Simulation summary

aqueous-phase Cl2 oxidation of the SiH2(SiH3)-SiH3 cluster model of Si at its Si-Si bond, +3 explicit H2O, 1 M etchant, 1-step oxidation / ωB97M-V/SMD//B3LYP-D4 (remark: this method missed its lab check) / complexation free energy at 25 °C (reactant complex minus separated reactants) 26.0 kJ mol⁻¹ / Gibbs energy of the transition state relative to the separated reactants (Si-O forms, Si-Cl forms, Si-Si breaks, Cl-Cl breaks and 2 H transfers, 25 °C) 101.6 kJ/mol / Gibbs free energy change from the separated reactants to the product complex at 25 °C -353.5 kJ mol⁻¹
bare Cu(111) slab, O atom (bonded to C; O-C 1.15 Å) of intact adsorbed tricarbonyl(1,3-cyclohexadiene)ruthenium, at a coverage of 1.14/nm² / r2SCAN ΔSCF on r2SCAN+rVV10 geometries (remark: its lab check passed, but had no case like this; at best metastable, as a reacted form is lower) / O 1s binding energy (referenced to the Fermi level, calibrated to one measured line) 533.09 eV
free pair of neutral nickel and zinc atoms, lowest electronic state found, classical scattering, repulsive part of the potential, vs. center-of-mass energy / scalar-relativistic MP2 (remark: not checked against measurements; far from CCSD(T), as second order isn't enough) / MTCS at 100 eV 3.52 Å² / MTCS at 300 eV 2.20 Å²
fluorinated MgO(111), with 13.1 bridging F per nm², Cl atom (bonded to Al; one of 3 alike) of intact adsorbed AlCl3, at a coverage of 1.09/nm² / r2SCAN on r2SCAN+rVV10 geometries / Q_Bader of Cl (ground state) -0.79 e / Bader charge of Cl with the core hole (hole charge included) 0.04 e / change in adsorbate Bader electron population from the ground state to the core-hole state (overestimates electron transfer) 0.06
elementary step *Al(CH3CH(CH2)CH3)F → *Al(CH3CH(CH2)CH3) + *F on the Al termination of Al3Ti(110) / r2SCAN+rVV10//rev-vdW-DF2 (remark: the same calculation in rev-vdW-DF2 missed its lab check) / energy barrier for the surface reaction from the adsorbed initial state 0.60 eV
Si(100)-(2×1), with one F on each dimer atom, etch step F2(g) → F (on a further Si and a further Si) + F (on the site's own Si), with the surface's Si-Si parted (the first reaction of F2 near the Si-Ge back bond of (*Ge)2SiF2; once the site has reacted with 1 F2; Ge in place of three of the site's Si neighbours), 1.18 nm² cell / r2SCAN+rVV10 (remark: this method missed its lab check on barriers; another bond may react more easily; the saddle may be that of another motion) / activation energy from the adsorbed state 0.05 eV / energy of the TS referenced to the separated reactants -0.13 eV / energy barrier for the back reaction 6.07 eV / effective barrier, defined as the largest rise from any state to a later state 0.05 eV
the reaction CH3C(CH3)NCHC* → CH3C(CH2)NCHC* + H* on Si-terminated CoSi2(111) / harmonic transition-state theory on rev-vdW-DF2 (remark: this method missed its lab check on barriers) / log10(k_f/s⁻¹) at 200 °C 5.9 / log10(k_f/s⁻¹) at 300 °C 7.1 / log10(k_f/s⁻¹) at 400 °C 7.9 / log10 of the reverse rate constant in s⁻¹ at 300 °C, per site at unit coverages 8.9
fluorine-on-oxygen substitutional defect in amorphous indium-gallium-zinc oxide (In:Ga:Zn molar ratio of 3:1:2), at an O site originally bonded to Zn at 1.94 Å, Ga at 1.95 Å, Zn at 2.06 Å, In at 2.24 Å / r²SCAN (remark: a learned potential made the glass; not checked against measurements; one site in one model; may include the glass's own relaxation; in a larger cell the conduction band may take its electrons; includes a lasting rearrangement of the glass) / (1+/1−) level's depth below the conduction band minimum -1.61 eV
amorphous Al2O3 with an OH density of 7.2 per nm², holding the product of O-H* + WCl5 → O-WCl4* + HCl, H2 adsorbed, 1.11 nm² supercell, gas pressure 10 Pa / transition-state theory on rev-vdW-DF2//r2SCAN+rVV10 (remark: not checked against measurements; one patch of a glass that a learned potential made; the precursor's own reaction is doubtful; the slab has a lower form) / log10 of the equilibrium fractional coverage by the intact molecule at 250 °C, ignoring reactions -10.5
Sn-O bond-breaking step in wet etching of SnO2 (modeled by the Sn(OH)3-OSn(OH)3 cluster) by liquid water, hydrolysis in pure water, 3 additional explicit water molecules / LC-ωPBE-D3(BJ)/SMD//B3LYP-D4 (remark: this method missed its lab check; includes the metal's uptake of water; the metal may hold too few waters; forms with a further bridge, which can be much lower, were left out) / complexation free energy at 25 °C (reactant complex minus separated reactants) -73.9 kJ mol⁻¹ / Gibbs energy of the activated complex for tin–oxygen bond rupture minus that of the isolated reactants at 25 °C -29.1 kJ mol⁻¹ / Gibbs free energy change from the separated reactants to the product complex at 25 °C -34.8 kJ mol⁻¹
interstitial N at the Σ5 (210)[001] symmetric tilt grain boundary in CsCl-type NiAl, 2.73 solute atoms per nm² / r2SCAN + Landauer transport (remark: this method missed its lab check on pure metals' clean boundaries; may not be converged) / excess specific resistance relative to the clean boundary 0.21 fΩ m² / specific resistance 1.03 fΩ m² / electron reflection coefficient R (mean) 51.1 % / Landauer conductance per unit area 0.4975 ×10¹⁵ S/m²
Mo(110) (clean surface), reaction InMe3 → InMe2* + Me* (InMe3 = trimethylindium) at a full inhibitor layer of (dimethylamino)trimethylsilane (bound by SiMe3(NMe2) → SiC5H14N* + ½ H2; 2.0 per nm²), less one molecule per cell,, 1.54 nm² supercell, gas pressure 10 Pa / transition-state theory on optB88-vdW//r2SCAN+rVV10 (remark: not checked against measurements; an upper limit; with estimated vibrations) / log10 of the fraction of impinging molecules that react at 250 °C 0.0